Simulation summary

Formula  Space group  Case  Theory  Remark  top zone-centre optical mode [cm⁻¹]
Al2Ca3Se6  No. 146  -  PET-OMAD-S (machine-learned potential)  without LO-TO splitting  403
Zn4OTe3  P-43m  +3% biaxial strain in the (001) plane, other dimensions held  hybrid DFT (HSE06)  without LO-TO splitting  300
LuKTe2  No. 166  -  PET-OMAD-S+D3(BJ) (machine-learned potential)  without LO-TO splitting  180
Ag2AcBS4  No. 23  uniaxial strain ∥ [100]: -1.2%  PET-OMat-S (machine-learned potential)  without LO-TO splitting  615